r²SCAN with HSE06 band edges run on ScRu on top of β-Ga2O3(001) (remark: this method failed its lab check) finished: electron barrier = -0.07 eV, hole barrier = 4.26 eV
r²SCAN with HSE06 band edges run on ZrB2 on top of GaN(10-10) (remark: this method failed its lab check) finished: electron barrier = 0.55 eV, hole barrier = 2.61 eV